Relaxed structures from a DFT study of interstitial H near the interface of HfO2 on GaAs(110)

They can include metastable forms and reference structures, such as a clean host or a free molecule. Learned potentials proposed many of the starting structures, and made any amorphous part.

A periodic cell (As48Ga48H5Hf39O78, charge -1), relaxed in r2SCAN:
218
Lattice="11.3358 0 0 0 12.0234 0 -0.0142 0.5917 27.5038" pbc="T T T"
Ga 8.283 2.275 0.108
As 1.254 0.094 0.31
As 6.965 4.36 0.26
Ga 2.827 2.048 0.44
As 1.319 4.049 0.424
Ga 8.714 10.387 0.487
Ga 8.525 6.179 0.644
As 1.252 8.068 0.601
Ga 2.674 10.132 0.584
As 7.358 8.334 0.659
Ga 2.638 6.045 0.786
Ga 5.894 0.208 2.151
As 9.841 2.192 2.223
As 4.376 10.31 2.345
Ga 0.032 0.23 2.418
As 4.311 2.118 2.41
Ga 5.707 4.145 2.368
Ga 11.324 4.114 2.472
As 4.382 6.146 2.465
Ga 5.676 8.243 2.49
As 9.955 6.16 2.597
As 9.955 10.266 2.579
Ga 11.264 8.225 2.687
As 2.13 8.242 3.588
Ga 8.519 2.165 4.328
As 7.076 0.185 4.35
Ga 2.912 2.187 4.445
As 7.073 4.148 4.426
As 1.461 4.185 4.436
Ga 2.929 10.322 4.414
As 1.431 0.237 4.452
Ga 2.917 6.174 4.48
Ga 8.454 6.162 4.535
As 7.083 8.203 4.499
Ga 8.481 10.228 4.532
H 0.891 8.141 5.466
Ga 5.686 0.186 6.386
As 9.923 2.185 6.367
Ga 0.004 4.193 6.418
Ga -0.002 0.18 6.472
As 4.263 2.177 6.483
Ga 5.67 4.18 6.459
As 4.264 6.193 6.525
As 9.863 6.16 6.532
Ga 5.658 8.214 6.488
As 4.25 10.225 6.474
As 9.903 10.207 6.534
Ga 11.252 8.169 6.658
As 7.091 0.18 8.395
Ga 8.502 2.188 8.378
As 1.443 4.197 8.401
As 1.393 0.183 8.507
Ga 2.826 2.171 8.477
As 7.053 4.165 8.485
Ga 2.838 6.211 8.531
Ga 8.455 6.169 8.506
As 7.074 8.21 8.496
Ga 2.805 10.205 8.476
Ga 8.51 10.207 8.529
As 1.404 8.189 8.596
As 9.965 2.206 10.357
Ga 0.047 4.205 10.384
Ga 5.646 12.201 10.359
As 4.204 2.156 10.506
Ga 5.597 4.171 10.466
As 9.912 6.177 10.481
Ga 5.629 8.238 10.475
As 4.182 10.221 10.492
As 9.977 10.162 10.536
As 4.243 6.211 10.553
Ga 0.04 8.146 10.598
Ga 0.006 12.208 10.558
As 7.259 12.191 12.22
Ga 8.482 2.28 12.268
As 1.504 4.174 12.353
Ga 8.369 6.213 12.379
As 7.013 4.192 12.453
As 7.011 8.232 12.477
Ga 8.551 10.129 12.514
Ga 2.727 10.212 12.514
Ga 2.885 2.133 12.603
As 1.448 8.116 12.623
Ga 2.959 6.143 12.681
As 1.349 12.231 12.658
Ga 5.658 12.112 13.944
As 9.999 2.333 14.223
Ga 11.306 4.495 14.167
As 9.658 6.243 14.427
Ga 11.166 8.197 14.442
As 4.148 10.234 14.426
Ga 5.684 4.161 14.537
Ga 5.64 8.25 14.529
As 4.324 2.071 14.584
Ga 11.112 12.222 14.637
As 9.775 10.193 14.696
As 4.294 6.183 14.779
H 8.945 2.383 15.308
O 1.154 5.05 15.436
O 6.49 11.692 15.596
H 6.583 8.486 15.751
O 7.022 4.128 15.957
O 0.399 8.02 16.331
O 0.077 0.721 16.517
Hf 4.365 11.935 16.622
Hf 8.323 5.621 16.741
Hf 1.556 6.256 16.834
O 8.653 7.907 17.218
O 9.061 3.827 17.313
Hf 10.234 9.078 17.332
O 6.525 6.307 17.428
Hf 7.23 11.62 17.385
O 3.078 1.194 17.474
O 5.852 1.204 17.47
O 2.733 10.758 17.48
Hf 10.39 2.341 17.646
Hf 6.923 2.874 17.62
O 3.227 7.497 17.632
O 8.528 1.319 17.694
O 2.88 4.926 17.722
O 5.088 3.791 17.841
O 5.375 10.519 17.773
O 8.976 10.67 17.821
O 0.219 5.531 18.045
Hf 4.631 5.953 18.007
Hf 1.293 12.194 18.061
O 1.079 2.475 18.199
Hf 3.212 3.025 18.381
Hf 3.705 9.3 18.479
O 8.709 5.964 18.745
O 0.075 10.427 18.664
Hf 7.413 7.583 18.929
O 10.635 7.948 19.046
O 10.809 0.942 19.132
O 5.275 7.77 19.224
O 7.24 11.804 19.491
Hf 10.542 5.947 19.643
Hf 9.315 11.712 19.607
O 7.155 3.233 19.653
O 10.418 3.469 19.672
O 2.156 9.077 19.856
O 7.696 9.287 19.884
O 1.93 0.677 19.984
O 4.35 2.143 20.033
O 4.919 5.235 19.974
O 2.261 3.741 20.051
O 4.205 10.374 20.218
Hf 0.719 2.415 20.436
Hf 0.167 9.165 20.366
Hf 6.278 10.485 20.654
O 7.246 6.827 20.823
Hf 8.777 3.404 20.927
O 8.925 1.261 20.969
Hf 5.531 3.454 20.968
O 0.678 6.387 21.025
O 10.137 10.614 21.08
Hf 3.49 0.594 21.241
O 9.408 5.294 21.226
Hf 5.258 6.792 21.269
O 3.288 7.07 21.433
Hf 2.271 5.166 21.547
O 5.419 12.106 21.62
O 10.045 8.04 21.66
Hf 3.129 9.168 21.744
O 5.297 8.825 21.87
O 0.164 1.283 22.081
O 0.885 3.703 22.102
O 7.22 4.343 22.116
O 4.115 4.291 22.239
O 1.142 8.918 22.219
O 7.537 10.865 22.333
O 2.896 1.88 22.573
Hf 8.176 6.27 22.581
O 3.042 11.065 22.564
O 5.929 2.318 22.701
Hf 9.196 9.576 22.729
O 9.328 2.994 22.843
Hf 9.666 0.893 22.861
Hf 0.205 7.244 23.048
O 5.872 6.503 23.184
O 7.738 8.273 23.329
O 1.791 5.883 23.364
Hf 6.256 12.277 23.412
O 9.992 6.055 23.608
Hf 0.939 2.43 23.746
O 10.018 11.145 23.796
Hf 5.789 8.649 23.92
O 3.542 8.809 23.921
O 7.913 1.142 24.041
Hf 4.23 3.047 23.962
Hf 7.615 3.189 24.013
O 10.268 8.603 24.147
O 5.537 10.604 24.298
O 4.586 0.961 24.489
O 7.817 5.334 24.481
O 10.707 1.454 24.604
Hf 3.393 11.396 24.558
O 1.722 12.484 24.666
O 2.428 3.226 24.825
O 4.021 5.038 24.788
O 0.186 4.228 24.879
O 5.933 3.526 25.014
O 0.875 7.271 25.12
Hf 5.832 5.681 25.212
O 0.967 9.909 25.245
Hf 2.041 5.263 25.281
Hf 9.828 5.102 25.378
Hf 11.307 11.677 25.394
O 5.707 7.619 25.57
Hf 2.526 8.547 25.661
O 8.849 3.372 25.751
Hf 10.727 8.582 26.066
O 3.422 10.32 26.291
O 3.112 6.772 26.388
O 9.75 6.801 26.567
O 10.028 10.442 26.597
H 3.866 2.624 26.783
H 6.456 8.898 26.958
As 7.092 0.739 27.47

A periodic cell (As48Ga48H5Hf39O78, net moment 1 μB), relaxed in r2SCAN:
218
Lattice="11.3358 0 0 0 12.0234 0 -0.0142 0.5917 27.5038" pbc="T T T"
Ga 8.26 2.273 0.088
As 1.26 0.109 0.298
As 6.945 4.364 0.263
Ga 2.843 2.051 0.431
As 1.333 4.043 0.426
Ga 8.716 10.384 0.475
Ga 8.529 6.165 0.628
As 7.369 8.323 0.642
Ga 2.676 10.158 0.557
As 1.306 8.079 0.661
Ga 2.644 6.029 0.781
Ga 5.896 0.215 2.163
As 9.831 2.184 2.203
As 4.383 10.28 2.307
Ga 0.035 0.237 2.4
As 4.311 2.12 2.41
Ga 5.708 4.147 2.379
As 4.388 6.176 2.442
Ga 11.327 4.092 2.456
Ga 5.72 8.243 2.484
As 9.959 6.141 2.581
Ga 11.24 8.212 2.62
As 9.963 10.267 2.566
As 1.789 8.229 4.103
As 7.08 0.178 4.349
Ga 8.524 2.161 4.313
Ga 2.979 10.33 4.332
As 1.439 0.217 4.428
Ga 2.921 2.172 4.443
As 7.078 4.145 4.424
As 1.468 4.17 4.415
Ga 2.957 6.13 4.424
Ga 8.458 6.159 4.517
As 7.095 8.2 4.498
Ga 8.487 10.222 4.517
H 0.912 8.204 5.57
As 9.931 2.178 6.347
Ga 5.682 0.178 6.379
Ga 0.024 4.18 6.413
As 4.242 10.211 6.433
Ga 0.02 0.179 6.465
As 4.264 2.171 6.479
Ga 5.672 4.174 6.454
As 9.856 6.131 6.522
As 4.265 6.192 6.494
Ga 5.664 8.21 6.483
As 9.884 10.232 6.534
Ga 11.141 8.171 6.81
As 7.079 0.18 8.389
Ga 8.503 2.182 8.364
As 1.444 4.188 8.399
As 1.394 0.183 8.503
Ga 2.832 2.166 8.479
As 7.047 4.157 8.48
Ga 2.838 6.196 8.513
Ga 8.447 6.161 8.511
As 7.072 8.205 8.49
Ga 2.806 10.213 8.455
Ga 8.496 10.21 8.541
As 1.417 8.186 8.621
As 9.959 2.204 10.343
Ga 0.043 4.201 10.383
Ga 5.641 12.201 10.362
As 4.199 2.154 10.509
Ga 5.593 4.165 10.468
As 4.24 6.207 10.536
As 9.909 6.173 10.477
Ga 5.624 8.235 10.471
As 4.179 10.219 10.475
As 9.974 10.161 10.533
Ga 0.032 8.143 10.619
Ga 0 12.207 10.558
As 7.256 12.191 12.216
Ga 8.479 2.279 12.26
As 1.498 4.173 12.348
As 7.01 4.191 12.45
Ga 8.362 6.212 12.378
As 7.006 8.232 12.469
Ga 8.546 10.128 12.516
Ga 2.722 10.214 12.508
Ga 2.877 2.133 12.607
As 1.448 8.117 12.629
Ga 2.954 6.14 12.671
As 1.342 12.23 12.654
Ga 5.655 12.116 13.94
As 9.994 2.335 14.213
Ga 11.299 4.496 14.164
As 9.654 6.245 14.421
Ga 11.162 8.199 14.446
As 4.147 10.237 14.417
Ga 5.68 4.163 14.536
Ga 5.634 8.251 14.523
As 4.321 2.073 14.582
Ga 11.103 12.224 14.637
As 9.768 10.193 14.694
As 4.288 6.185 14.766
H 8.932 2.389 15.29
O 1.148 5.052 15.432
O 6.483 11.694 15.594
H 6.581 8.483 15.741
O 7.018 4.131 15.955
O 0.397 8.022 16.332
O 0.077 0.725 16.514
Hf 4.367 11.937 16.62
Hf 8.322 5.623 16.737
Hf 1.561 6.258 16.826
O 8.655 7.908 17.215
O 9.064 3.83 17.307
Hf 10.235 9.078 17.335
O 6.525 6.311 17.428
Hf 7.233 11.624 17.38
O 3.08 1.197 17.474
O 5.853 1.206 17.469
O 2.732 10.76 17.478
Hf 10.39 2.343 17.642
Hf 6.924 2.876 17.618
O 3.233 7.499 17.629
O 8.529 1.322 17.687
O 2.886 4.927 17.711
O 5.092 3.793 17.848
O 5.376 10.52 17.774
O 8.979 10.672 17.818
O 0.231 5.539 18.048
Hf 4.634 5.954 18.008
Hf 1.294 12.199 18.058
O 1.081 2.477 18.199
Hf 3.212 3.029 18.378
Hf 3.706 9.304 18.474
O 8.713 5.964 18.743
O 0.071 10.432 18.672
Hf 7.418 7.585 18.926
O 10.81 0.947 19.131
O 10.629 7.952 19.053
O 5.277 7.773 19.229
O 7.247 11.808 19.488
Hf 10.545 5.947 19.64
Hf 9.321 11.71 19.603
O 7.159 3.234 19.653
O 10.42 3.474 19.672
O 2.155 9.077 19.856
O 7.699 9.29 19.882
O 1.93 0.681 19.984
O 4.348 2.147 20.036
O 2.26 3.751 20.049
O 4.917 5.239 19.977
O 4.203 10.38 20.215
Hf 0.721 2.419 20.433
Hf 0.167 9.168 20.368
Hf 6.279 10.49 20.644
O 7.252 6.831 20.824
Hf 8.78 3.404 20.925
O 8.929 1.263 20.971
Hf 5.532 3.458 20.962
O 0.676 6.393 21.034
O 10.136 10.616 21.085
Hf 3.493 0.594 21.236
O 9.412 5.295 21.227
Hf 5.262 6.802 21.261
O 3.29 7.074 21.44
Hf 2.272 5.17 21.547
O 5.425 12.111 21.615
O 10.047 8.045 21.674
Hf 3.129 9.17 21.736
O 5.298 8.833 21.87
O 0.168 1.286 22.082
O 0.893 3.704 22.107
O 7.222 4.345 22.114
O 4.113 4.287 22.24
O 1.144 8.926 22.227
O 7.538 10.862 22.335
O 2.899 1.873 22.581
Hf 8.183 6.271 22.575
O 3.055 11.065 22.568
O 5.937 2.321 22.703
Hf 9.199 9.581 22.734
O 9.331 2.997 22.846
Hf 9.671 0.899 22.86
Hf 0.209 7.251 23.05
O 5.875 6.509 23.181
O 7.746 8.273 23.333
O 1.789 5.892 23.37
Hf 6.264 12.278 23.404
O 9.999 6.058 23.61
Hf 0.948 2.426 23.742
O 10.031 11.147 23.799
Hf 5.805 8.655 23.911
O 3.546 8.809 23.921
O 7.917 1.144 24.044
Hf 4.232 3.048 23.958
Hf 7.607 3.19 24.001
O 10.262 8.604 24.17
O 5.54 10.608 24.299
O 4.597 0.966 24.491
O 7.82 5.333 24.478
O 10.715 1.455 24.608
Hf 3.412 11.401 24.553
O 1.725 12.467 24.666
O 2.432 3.222 24.831
O 4.017 5.046 24.783
O 0.19 4.23 24.887
O 5.931 3.536 25.013
O 0.89 7.28 25.144
Hf 5.829 5.689 25.193
Hf 2.042 5.259 25.278
O 0.973 9.892 25.289
Hf 9.826 5.098 25.371
Hf 11.31 11.678 25.389
O 5.698 7.628 25.564
Hf 2.555 8.543 25.644
O 8.841 3.373 25.761
Hf 10.746 8.581 26.071
O 3.427 10.318 26.295
O 3.12 6.776 26.404
O 9.762 6.792 26.569
O 10.034 10.438 26.603
H 3.888 2.625 26.784
H 6.452 8.876 26.952
As 7.078 0.724 27.474

A periodic cell (As48Ga48H5Hf39O78, charge +1), relaxed in r2SCAN:
218
Lattice="11.3358 0 0 0 12.0234 0 -0.0142 0.5917 27.5038" pbc="T T T"
Ga 8.197 2.276 0.085
As 1.254 0.109 0.296
As 6.891 4.375 0.278
Ga 2.841 2.043 0.424
As 1.339 4.031 0.43
Ga 8.691 10.372 0.471
Ga 8.5 6.159 0.619
Ga 2.652 10.149 0.559
As 1.291 8.078 0.717
As 7.333 8.316 0.652
Ga 2.625 6.029 0.786
Ga 5.85 0.191 2.185
As 9.804 2.19 2.177
Ga 11.33 0.249 2.37
As 4.306 2.119 2.41
Ga 11.325 4.077 2.443
Ga 5.673 4.167 2.403
As 4.312 10.246 2.359
As 9.974 6.131 2.538
As 4.327 6.197 2.488
Ga 5.683 8.23 2.487
As 9.964 10.251 2.546
Ga 11.26 8.2 2.689
As 7.096 0.166 4.336
Ga 8.533 2.158 4.295
Ga 2.784 10.286 4.308
As 1.391 0.262 4.4
Ga 2.927 2.175 4.428
As 7.087 4.14 4.416
As 1.471 4.164 4.408
As 7.165 8.182 4.442
Ga 8.524 6.115 4.481
Ga 2.866 6.195 4.454
Ga 8.533 10.238 4.511
As 1.473 8.213 4.553
As 9.93 2.192 6.341
Ga 5.757 0.251 6.37
Ga 5.71 4.132 6.449
Ga 0.045 4.175 6.401
H 4.809 9.187 6.374
As 4.033 10.514 6.424
Ga 0.022 0.208 6.456
As 4.265 2.173 6.477
As 4.259 6.119 6.491
As 9.953 6.176 6.468
Ga 6.004 7.775 6.495
Ga 0.028 8.192 6.531
As 9.97 10.204 6.49
Ga 8.533 2.182 8.367
As 1.466 4.194 8.391
As 7.129 12.181 8.383
As 1.378 0.221 8.515
Ga 2.855 2.177 8.495
As 7.101 4.172 8.462
Ga 8.565 6.146 8.493
Ga 2.875 6.194 8.54
As 1.446 8.18 8.519
As 7.161 8.186 8.547
Ga 2.761 10.243 8.541
Ga 8.583 10.204 8.502
As 9.972 2.215 10.353
Ga 0.083 4.192 10.389
Ga 5.683 12.198 10.36
As 4.246 2.156 10.498
Ga 5.641 4.172 10.458
As 4.267 6.197 10.547
As 9.957 6.164 10.485
Ga 5.631 8.225 10.488
As 4.209 10.224 10.487
As 10.003 10.164 10.522
Ga 0.06 8.145 10.552
Ga 0.008 12.225 10.579
As 7.281 12.193 12.218
Ga 8.494 2.289 12.271
As 1.531 4.168 12.349
Ga 8.386 6.216 12.376
As 7.03 4.2 12.452
As 7.031 8.237 12.465
Ga 8.571 10.131 12.511
Ga 2.736 10.212 12.52
Ga 2.913 2.132 12.604
As 1.459 8.117 12.583
Ga 2.968 6.145 12.682
As 1.367 12.235 12.656
Ga 5.673 12.111 13.944
As 10.017 2.343 14.212
Ga 11.322 4.502 14.161
As 9.671 6.246 14.417
Ga 11.173 8.202 14.427
As 4.164 10.234 14.42
Ga 5.691 4.169 14.539
Ga 5.653 8.253 14.522
As 4.345 2.072 14.577
Ga 11.116 12.232 14.643
As 9.787 10.197 14.682
As 4.305 6.193 14.765
H 8.963 2.406 15.297
O 1.171 5.077 15.417
O 6.493 11.692 15.595
H 6.614 8.484 15.728
O 7.022 4.137 15.954
O 0.401 8.031 16.316
O 0.077 0.729 16.516
Hf 4.368 11.942 16.63
Hf 8.325 5.632 16.743
Hf 1.558 6.267 16.833
O 8.66 7.903 17.214
O 9.059 3.834 17.313
Hf 10.239 9.075 17.338
O 6.525 6.314 17.431
Hf 7.237 11.629 17.384
O 3.079 1.204 17.473
O 5.852 1.209 17.469
O 2.731 10.765 17.481
Hf 6.922 2.881 17.621
O 3.231 7.502 17.631
O 8.528 1.326 17.686
Hf 10.386 2.349 17.653
O 2.882 4.932 17.713
O 5.089 3.797 17.849
O 5.375 10.524 17.779
O 8.981 10.671 17.813
O 0.216 5.538 18.036
Hf 4.633 5.956 18.014
Hf 1.293 12.203 18.063
O 1.078 2.478 18.204
Hf 3.206 3.035 18.384
Hf 3.702 9.308 18.478
O 0.066 10.433 18.679
O 8.71 5.967 18.75
Hf 7.417 7.589 18.932
O 10.807 0.949 19.136
O 10.633 7.949 19.053
O 5.275 7.777 19.234
O 7.25 11.809 19.49
Hf 10.544 5.941 19.642
Hf 9.324 11.706 19.606
O 7.155 3.235 19.657
O 10.417 3.475 19.676
O 2.152 9.078 19.863
O 7.698 9.293 19.886
O 1.927 0.683 19.989
O 4.34 2.151 20.041
O 4.911 5.242 19.981
O 2.25 3.758 20.054
O 4.197 10.384 20.219
Hf 0.718 2.419 20.441
Hf 0.163 9.165 20.374
Hf 6.275 10.494 20.643
O 7.247 6.834 20.828
Hf 8.775 3.403 20.93
O 8.928 1.262 20.977
Hf 5.526 3.462 20.965
O 0.668 6.395 21.039
O 10.131 10.613 21.09
Hf 3.49 0.595 21.241
O 9.407 5.293 21.23
Hf 5.256 6.807 21.262
O 3.284 7.075 21.451
Hf 2.265 5.172 21.556
O 5.424 12.116 21.615
O 10.042 8.045 21.682
Hf 3.122 9.172 21.74
O 5.29 8.837 21.877
O 0.16 1.287 22.091
O 0.889 3.704 22.118
O 7.214 4.346 22.117
O 4.104 4.285 22.244
O 1.137 8.928 22.237
O 7.531 10.86 22.341
O 2.89 1.871 22.588
Hf 8.178 6.269 22.577
O 3.056 11.066 22.575
O 5.931 2.323 22.711
Hf 9.192 9.582 22.737
Hf 9.662 0.902 22.867
O 9.319 2.999 22.858
Hf 0.199 7.253 23.058
O 5.866 6.511 23.183
O 7.741 8.271 23.339
O 1.776 5.897 23.38
Hf 6.258 12.276 23.407
O 9.991 6.057 23.617
Hf 0.94 2.423 23.749
O 10.028 11.146 23.802
Hf 5.805 8.658 23.912
O 3.534 8.816 23.935
Hf 4.219 3.047 23.96
Hf 7.586 3.189 24
O 7.907 1.144 24.055
O 10.249 8.603 24.182
O 5.535 10.609 24.309
O 4.59 0.965 24.495
O 7.808 5.329 24.481
O 10.708 1.454 24.62
Hf 3.413 11.397 24.559
O 1.714 12.447 24.672
O 2.422 3.218 24.844
O 4 5.051 24.781
O 0.179 4.227 24.898
O 5.914 3.54 25.02
Hf 5.811 5.693 25.186
O 0.88 7.279 25.17
Hf 2.028 5.256 25.282
O 0.957 9.876 25.334
Hf 9.81 5.091 25.372
Hf 11.297 11.675 25.393
O 5.687 7.631 25.567
Hf 2.553 8.54 25.652
O 8.809 3.374 25.786
Hf 10.731 8.577 26.08
O 3.416 10.314 26.311
O 3.113 6.775 26.422
O 9.735 6.784 26.569
O 10.005 10.432 26.606
H 3.896 2.607 26.791
H 6.408 8.865 26.967
As 7.033 0.703 27.493

A periodic cell (As48Ga48H5Hf39O78, charge +1), relaxed in r2SCAN:
218
Lattice="11.3358 0 0 0 12.0234 0 -0.0142 0.5917 27.5038" pbc="T T T"
Ga 8.229 2.271 0.075
As 1.256 0.112 0.294
As 6.917 4.363 0.268
Ga 2.841 2.048 0.427
As 1.331 4.035 0.429
Ga 8.697 10.377 0.458
Ga 8.513 6.156 0.613
As 7.356 8.314 0.635
Ga 2.661 10.16 0.556
As 1.3 8.081 0.73
Ga 2.63 6.021 0.789
Ga 5.885 0.211 2.168
As 9.819 2.177 2.19
As 4.369 10.265 2.305
Ga 0.031 0.241 2.389
As 4.311 2.117 2.406
Ga 11.323 4.076 2.447
Ga 5.694 4.153 2.388
As 4.366 6.187 2.456
Ga 5.719 8.238 2.476
As 9.946 6.121 2.566
Ga 11.179 8.209 2.648
As 9.946 10.278 2.553
As 7.077 0.18 4.348
Ga 8.528 2.156 4.3
As 1.68 8.217 4.261
Ga 2.983 10.331 4.332
As 1.444 0.215 4.415
Ga 2.937 2.16 4.438
As 1.473 4.148 4.403
As 7.078 4.138 4.421
Ga 2.952 6.108 4.448
Ga 8.446 6.155 4.486
As 7.093 8.196 4.491
Ga 8.47 10.221 4.487
H 1.163 8.336 5.708
As 9.935 2.175 6.336
Ga 5.692 0.18 6.376
Ga 0.061 4.15 6.407
Ga 5.686 4.163 6.449
As 4.255 10.21 6.423
Ga 0.055 0.2 6.46
As 4.271 2.168 6.478
As 9.888 6.113 6.473
As 4.284 6.185 6.491
Ga 5.674 8.209 6.479
As 9.902 10.25 6.493
Ga 11.047 8.177 6.899
Ga 8.524 2.182 8.362
As 1.454 4.178 8.401
Ga 2.83 10.235 8.443
As 7.101 12.2 8.375
As 1.404 0.189 8.504
Ga 2.853 2.164 8.482
As 7.074 4.161 8.462
Ga 2.861 6.168 8.502
Ga 8.471 6.167 8.5
As 7.086 8.204 8.478
Ga 8.511 10.206 8.537
As 1.452 8.183 8.577
As 9.968 2.204 10.342
Ga 0.054 4.197 10.387
Ga 5.664 12.195 10.357
As 4.229 2.154 10.498
Ga 5.616 4.173 10.458
As 4.253 6.209 10.524
As 9.919 6.17 10.468
Ga 5.638 8.236 10.466
As 4.191 10.217 10.466
As 9.984 10.166 10.525
Ga 0.03 8.144 10.597
Ga 0.013 12.212 10.563
As 7.266 12.19 12.215
Ga 8.484 2.281 12.26
As 1.513 4.173 12.341
As 7.018 4.195 12.445
Ga 8.369 6.216 12.375
As 7.014 8.234 12.461
Ga 8.554 10.129 12.515
Ga 2.73 10.218 12.503
Ga 2.896 2.134 12.599
As 1.456 8.119 12.598
As 1.355 12.235 12.65
Ga 2.963 6.141 12.662
Ga 5.659 12.114 13.939
As 10.004 2.34 14.204
Ga 11.31 4.498 14.158
As 9.662 6.244 14.412
Ga 11.164 8.199 14.431
As 4.15 10.235 14.411
Ga 5.682 4.167 14.535
Ga 5.638 8.252 14.516
As 4.329 2.074 14.575
Ga 11.107 12.23 14.638
As 9.778 10.196 14.683
As 4.29 6.19 14.753
H 8.949 2.403 15.288
O 1.154 5.061 15.424
O 6.481 11.691 15.592
H 6.595 8.479 15.727
O 7.016 4.136 15.951
O 0.397 8.027 16.316
O 0.076 0.729 16.511
Hf 4.365 11.939 16.623
Hf 8.321 5.629 16.737
Hf 1.56 6.262 16.826
O 8.656 7.904 17.211
O 9.059 3.833 17.305
Hf 10.236 9.075 17.335
O 6.522 6.313 17.429
Hf 7.234 11.628 17.379
O 3.079 1.201 17.471
O 5.85 1.208 17.465
O 2.728 10.762 17.477
Hf 10.386 2.347 17.646
Hf 6.921 2.879 17.616
O 3.232 7.501 17.628
O 8.527 1.325 17.682
O 2.884 4.929 17.706
O 5.372 10.523 17.776
O 8.977 10.67 17.81
O 5.089 3.796 17.85
O 0.226 5.542 18.042
Hf 4.632 5.954 18.014
Hf 1.292 12.203 18.058
O 1.078 2.478 18.2
Hf 3.207 3.033 18.379
Hf 3.701 9.307 18.474
O 8.711 5.965 18.744
O 0.063 10.434 18.676
Hf 7.418 7.587 18.928
O 10.807 0.949 19.131
O 10.628 7.951 19.053
O 5.275 7.776 19.233
O 7.248 11.808 19.485
Hf 10.544 5.944 19.639
Hf 9.323 11.706 19.6
O 7.155 3.234 19.654
O 10.417 3.475 19.671
O 2.15 9.078 19.86
O 7.698 9.292 19.883
O 1.927 0.683 19.985
O 4.34 2.15 20.039
O 2.252 3.758 20.049
O 4.909 5.241 19.981
O 4.197 10.383 20.216
Hf 0.718 2.42 20.434
Hf 0.162 9.168 20.371
Hf 6.275 10.493 20.639
O 7.248 6.833 20.825
Hf 8.776 3.402 20.924
O 8.929 1.262 20.971
Hf 5.527 3.461 20.962
O 0.669 6.395 21.04
O 10.13 10.616 21.088
Hf 3.49 0.594 21.237
O 9.409 5.293 21.227
Hf 5.258 6.808 21.259
O 3.285 7.076 21.448
Hf 2.267 5.172 21.552
O 5.424 12.114 21.612
O 10.043 8.046 21.681
Hf 3.123 9.172 21.736
O 5.291 8.837 21.875
O 0.164 1.287 22.085
O 0.891 3.704 22.113
O 7.217 4.345 22.114
O 4.105 4.284 22.243
O 1.138 8.931 22.235
O 7.532 10.859 22.338
O 2.893 1.87 22.587
Hf 8.181 6.269 22.573
O 3.058 11.065 22.573
O 5.933 2.322 22.706
Hf 9.193 9.583 22.735
Hf 9.666 0.9 22.859
O 9.324 2.997 22.85
Hf 0.203 7.253 23.055
O 5.87 6.51 23.18
O 7.743 8.271 23.337
O 1.781 5.898 23.378
Hf 6.262 12.276 23.403
O 9.996 6.058 23.612
Hf 0.946 2.423 23.742
O 10.033 11.146 23.799
Hf 5.807 8.657 23.909
O 3.536 8.814 23.932
O 7.912 1.142 24.047
Hf 4.224 3.047 23.958
Hf 7.593 3.188 23.994
O 10.249 8.603 24.183
O 5.537 10.608 24.306
O 4.594 0.965 24.494
O 7.814 5.329 24.476
O 10.713 1.454 24.613
Hf 3.417 11.396 24.556
O 1.719 12.446 24.672
O 2.426 3.218 24.84
O 4.005 5.051 24.784
O 0.185 4.228 24.893
O 5.921 3.539 25.015
Hf 5.819 5.691 25.182
O 0.884 7.28 25.168
Hf 2.033 5.256 25.279
O 0.962 9.874 25.335
Hf 9.817 5.092 25.367
Hf 11.301 11.677 25.388
O 5.684 7.629 25.564
Hf 2.559 8.54 25.647
O 8.825 3.371 25.772
Hf 10.738 8.577 26.076
O 3.417 10.312 26.309
O 3.11 6.777 26.425
O 9.75 6.782 26.57
O 10.016 10.435 26.604
H 3.892 2.62 26.788
H 6.433 8.86 26.949
As 7.053 0.714 27.474
